At the LAK on r2SCAN geometries level, an O atom (bonded to 1 In and 2 Ga; 2.97 Å from the defect) (the lower in coupling of 2 such) at an O vacancy holding one H (charge +1; as H on metal; the missing O was bonded to 2 In and 1 Ga; nearest metals Ga at 1.8 Å, In at 2.2 Å, In at 3.0 Å, Ga at 3.7 Å and Ga at 3.7 Å) in amorphous InGaZnO4 (a-InGaZnO4) (remark: such values missed their lab check; a learned potential made the glass) shows a quadrupole coupling C_Q of ¹⁷O of 4.67 MHz.
According to LAK on r2SCAN geometries, an O atom (bonded to 2 In and 2 Zn at 1.97 to 2.15 Å) in non-crystalline In–Ga–Zn oxide with [In]:[Ga]:[Zn] = 5:1:6 (quenched, defect-free, sample ID 2) (remark: such values missed their lab check; a learned potential made the glass; the sign means little, as η is near 1) has a quadrupole coupling C_Q of ¹⁷O of -2.02 MHz.
At the LAK on r2SCAN geometries level, an O atom (bonded to 3 In; 3.00 Å from the defect) (the higher in coupling of 2 such) at interstitial H (charge -1; as H on metal; nearest metals In at 1.8 Å, Ga at 2.7 Å, In at 2.9 Å, Ga at 3.3 Å and Ga at 3.7 Å) in non-crystalline In–Ga–Zn oxide with [In]:[Ga]:[Zn] = 2:2:1 (remark: such values missed their lab check; a learned potential made the glass; usually not the lowest form at this charge; includes a lasting rearrangement of the glass) shows a quadrupole coupling C_Q of ¹⁷O of 5.34 MHz.
According to r²SCAN, an O atom (bonded to 1 Ga and 2 Zn; to 1 In, 1 Ga and 2 Zn without the defect; 3.22 Å from the defect) at an O vacancy (charge 0; the missing O was bonded to 3 In and 1 Zn; nearest metals In at 1.8 Å, Zn at 1.8 Å, In at 2.2 Å, In at 2.9 Å and Zn at 3.7 Å) in non-crystalline In–Ga–Zn oxide with [In]:[Ga]:[Zn] = 1:1:2 (remark: such values missed their lab check; a learned potential made the glass) has a quadrupole coupling C_Q of ¹⁷O of 3.28 MHz and a field-gradient asymmetry η of 0.67.